First-principles data

We ran HSE06 with spin–orbit coupling on holes in Ag4Bi3InS8 [R-3m] and found that its Seebeck coefficient S at T = 900 K and doping concentration 1e+18 cm⁻³ is 28 uV/K, its Seebeck coefficient S at T = 900 K and doping concentration 1e+19 cm⁻³ is 62 uV/K, its Seebeck coefficient S at T = 900 K and doping concentration 1e+20 cm⁻³ is 227 uV/K and its Seebeck coefficient S at T = 900 K and doping concentration 1e+21 cm⁻³ is 144 uV/K.
When fergusonite LuNbO4 is calculated with r²SCAN, the average frequency weighted by the Lu partial VDOS is 129 1/cm, the average frequency weighted by the Nb partial VDOS is 265 1/cm and the average frequency weighted by the O partial VDOS is 448 1/cm.
When Pd2SnO6 [C2/m] is calculated with r²SCAN and r²SCAN+rVV10, the largest ωLO among the polar modes is 634 1/cm.
We ran r²SCAN on Y2Hf2O5S2 [I4/mmm] and found that its largest ωLO among the polar modes is 957 1/cm.
We ran r²SCAN+rVV10 and r²SCAN on BaLa2Ge2S8 [Cc] and found that its position of the strongest Raman peak is 358 1/cm, its percentage of the total Raman spectral area in the strongest line is 30, its Raman efficiency dS/dΩ of the most intense line is 830 ×10⁻⁹ per cm per sr, its total Raman efficiency S_tot is 2800 ×10⁻⁹ per cm per sr and its mean optical dielectric constant is 5.24.
When CdI2-type GeI2 is calculated with r²SCAN and r²SCAN+rVV10, the largest ωLO among the polar modes is 188 1/cm.
When Sr2SiO3Cl2 [I4/m] is calculated with r²SCAN, the isochoric specific heat capacity (298 K) is 0.494 J/(g K).
When electrons in CdGa4Sb4Se [R3m] is calculated with r²SCAN with spin–orbit coupling (remark: The undoped crystal's own electrons and holes change the coefficient by 10 μV/K or more up to 10¹⁸ per cm³ at 600 K and up to 10¹⁸ at 900 K, and the second set's often at heavier doping and lower temperature too. Those values hang on the gap, and on giving electrons and holes the same relaxation time. r2SCAN usually makes a gap too narrow. HSE06 gives these bands a gap of 0.60 eV), the largest ratio of power factor to scattering time at room temperature with a thermopower of at least 100 μV/K in magnitude is 0.62 ×10¹⁰ W/(m K² s) and the largest ratio of power factor to scattering time at 600 K with a thermopower of at least 100 μV/K in magnitude is 30 ×10¹⁰ W/(m K² s).